Calculated properties

In1 N4 Zr5 (#12) was studied in PET-MAD-S 1.6 (machine-learned potential), where its shear modulus (Hill average) equals 73.23 GPa, its Young's modulus (Hill average) equals 189.7 GPa, its highest zone-centre vibration of the computed cell equals 506.5 cm⁻¹, its Poisson's ratio (Hill average) equals 0.295, its longitudinal speed of sound in a polycrystal equals 6.034 km/s and its transverse speed of sound in a polycrystal equals 3.255 km/s.

Cd2 Hg4 Se9 Te3 Zn6 (#42) was studied in Stillinger-Weber (force field), where its shear modulus (Hill average) equals 25.68 GPa, its Young's modulus (Hill average) equals 67.36 GPa, its highest zone-centre vibration of the computed cell equals 308.9 cm⁻¹, its energy of mixing from CdHg2Zn3Se6 and CdHg2Zn3Te6 in the Pmm2 structure equals 9.353 meV/atom, its Poisson's ratio (Hill average) equals 0.312 and its longitudinal speed of sound in a polycrystal equals 3.795 km/s.

Within PET-MAD-S 1.6 (machine-learned potential), Cl3 Fr2 K1 (#164) is found to have a shear modulus (Hill average) of 6.02 GPa, a Young's modulus (Hill average) of 15.86 GPa, an elastic constant C11 of 21.31 GPa, an elastic constant C12 of 8.56 GPa, an elastic constant C13 of 11.66 GPa and an elastic constant C33 of 24.69 GPa.

Mo1 Ni5 (#189) was studied in EAM (force field), where its shear modulus (Hill average) equals 48.51 GPa, its Young's modulus (Hill average) equals 131.4 GPa, its elastic constant C11 equals 245.6 GPa, its elastic constant C12 equals 160.0 GPa, its elastic constant C13 equals 73.93 GPa and its elastic constant C33 equals 258.4 GPa.

Al1 Au1 Ta1 (#129) was studied in PET-OMat-S (machine-learned potential), where its shear modulus (Hill average) equals 38.60 GPa, its Young's modulus (Hill average) equals 105.9 GPa, its elastic constant C11 equals 162.3 GPa, its elastic constant C12 equals 132.6 GPa, its elastic constant C13 equals 112.5 GPa and its elastic constant C33 equals 200.7 GPa.

Within r2SCAN meta-GGA, BeCd3Te2Se2 (Cmm2) is found to have a shear modulus (Hill average) of 19.08 GPa, a Young's modulus (Hill average) of 50.81 GPa, an energy of mixing from BeCd3Se4 and BeCd3Te4 in the P-43m structure of 17.68 meV/atom, a Poisson's ratio (Hill average) of 0.332, a longitudinal speed of sound in a polycrystal of 3.701 km/s and a transverse speed of sound in a polycrystal of 1.858 km/s.

Within PET-OMat-S (machine-learned potential), Eu1 Ga1 (#12) is found to have a shear modulus (Hill average) of 22.44 GPa, a Young's modulus (Hill average) of 55.58 GPa, a Poisson's ratio (Hill average) of 0.239, a longitudinal speed of sound in a polycrystal of 3.040 km/s, a transverse speed of sound in a polycrystal of 1.781 km/s and an elastic Debye temperature of 198.4 K.

Ru3CuAl6 (Amm2) was studied in MACE-MPA-0 (machine-learned potential), where its shear modulus (Hill average) equals 85.14 GPa, its Young's modulus (Hill average) equals 218.0 GPa, its Poisson's ratio (Hill average) equals 0.280, its longitudinal speed of sound in a polycrystal equals 6.594 km/s, its transverse speed of sound in a polycrystal equals 3.644 km/s and its elastic Debye temperature equals 505.3 K.

Within PET-OMat-S (machine-learned potential), Co1 Ga5 La1 Ni1 (#44) is found to have a shear modulus (Hill average) of 41.62 GPa, a Young's modulus (Hill average) of 107.5 GPa, a highest zone-centre vibration of the computed cell of 317.7 cm⁻¹, an energy of mixing from LaCo2Ga5 and LaNi2Ga5 in the Immm structure of -3.477 meV/atom, a Poisson's ratio (Hill average) of 0.292 and a longitudinal speed of sound in a polycrystal of 4.413 km/s.

Within PET-OMat-S (machine-learned potential), Al2 N4 Sc1 Y1 (#160) is found to have a shear modulus (Hill average) of 125.3 GPa, a Young's modulus (Hill average) of 309.6 GPa, an elastic constant C11 of 379.6 GPa, an elastic constant C12 of 125.5 GPa, an elastic constant C13 of 72.64 GPa and an elastic constant C33 of 457.6 GPa.

La1 Na2 Te4 Y1 (#10) was studied in PET-OMat-S (machine-learned potential), where its shear modulus (Hill average) equals 15.73 GPa, its Young's modulus (Hill average) equals 39.65 GPa, its Poisson's ratio (Hill average) equals 0.261, its longitudinal speed of sound in a polycrystal equals 3.172 km/s, its transverse speed of sound in a polycrystal equals 1.804 km/s and its elastic Debye temperature equals 184.9 K.

Co6 Ge4 Si1 Sn1 (#191) was studied in PET-OMat-S (machine-learned potential), where its shear modulus (Hill average) equals 91.35 GPa, its Young's modulus (Hill average) equals 230.4 GPa, its elastic constant C11 equals 292.0 GPa, its elastic constant C12 equals 95.97 GPa, its elastic constant C13 equals 96.23 GPa and its elastic constant C33 equals 284.4 GPa.